DFT results

At the HSE06+SOC level, iridium incorporated on the rhodium sublattice in a sheet of RhSbS₃ (1 in 8) shows a valence band maximum below the vacuum level of 5.59 eV. According to hybrid DFT (HSE06), the Ba₄SnF₁₀ (101) surface [No. 87] (10.3 Å film) has a valence band maximum below the vacuum level of 5.75 eV. According to r²SCAN+D3(BJ), indium incorporated on the titanium sublattice in MAX-phase Ti₂GaN (1 in 16) has a substitution energy of 3.97 eV. At the PET-OMat-S (machine-learned potential) level, a neutral Ta vacancy (6-fold site) in Ta3InB2 [P63/mmc] (36-atom cell, from the pure elements) shows a defect formation enthalpy ΔHf of 7.46 eV. According to DFT-PBEsol, silver incorporated on the indium sublattice in MgAuIn [No. 216] (1 in 16) has a density of states within about 0.4 eV of the Fermi energy of 0.419 states/eV per atom. At the SevenNet-0 (machine-learned potential) level, the V-phase Sc₂AlSi₂ (100) surface (9.8 Å film) shows an E_surf of 1.35 J m⁻². According to DFT-PBEsol, yttrium incorporated on the strontium sublattice in SrIrZn₂ [No. 160] (1 in 8) has a substitution energy of -0.44 eV. At the GW (G₀W₀@r²SCAN) level, carbon incorporated on the nitrogen sublattice in MgHN [No. 40] (1 in 16) shows a theoretical ε(lowest unoccupied) − ε(highest occupied) of 2.427 eV. At the HSEsol level, the Hg₃S₂Te (010) surface [No. 9] (19.4 Å film) shows a valence band maximum below the vacuum level of 5.69 eV. According to DFT-PBEsol, a neutral phosphorus vacancy in BaPdP [No. 198] (24-atom cell) has a density of states within about 0.4 eV of the Fermi energy of 0.460 states/eV per atom. According to BLYP, a (010)-oriented slab of Nb₃MoRu₂ (about 13 Å thick ({110} on the underlying cubic axes)) has a theoretical energy gap of 0.00 eV. According to hybrid DFT (HSE06), Mg₅In₆Al [No. 71] has a theoretical energy gap of 0.00 eV. At the TM level, Nb substituting for V in VMo3 [Fm-3m] (1 in 8) (remark: doubtful: it includes the strain energy of another functional's geometry) shows a substitution energy of 0.18 eV. At the DFT (r2SCAN) level, a neutral H vacancy in hexagonal LaH3O3 [P63/m] (28-atom cell, from the pure elements) shows a defect formation enthalpy ΔHf of 2.77 eV. According to DFT-PBEsol, K₃AgF₄ [No. 194] has a theoretical energy gap of 2.08 eV. According to SevenNet-0 (machine-learned potential), a neutral copper vacancy (site 1 of 3) in CoNiCu₃Al₅ [No. 99] (40-atom cell, from the pure elements) (remark: doubtful: it relaxed to a cell whose proportions differ from the given one's by over 8%) has a defect formation enthalpy ΔHf of 0.45 eV.